SrAg2GeS4 (Pmn21) (+3% biaxial strain in the (100) plane, other dimensions held) was studied in PBEsol, where its me* equals 0.19 m0.